Simulation summary

formula	symmetry	system	method	result
Ag2 Se4 Si1 Zn1	P1, No. 1	-	MACE-MPA-0+D3(BJ) (machine-learned potential)	formation energy -0.32 eV per atom
TaNbC2	C2/m	-	DFT (PBE)	lattice constant a 10.51 Å; lattice constant b 3.167 Å; lattice constant c 8.947 Å; density 11.01 g/cm³; mean distance to the nearest neighbour 2.224 Å; β of the conventional cell 115.2 °
Ag1 I1 O4	I-42m, No. 121	(001) biaxial strain, ε = -1%	SCAN	theoretical smallest direct gap 0.916 eV
Ca1 F7 Na2 Ni1	Ima2, No. 46	-	PBE+U	formation energy -2.93 eV per atom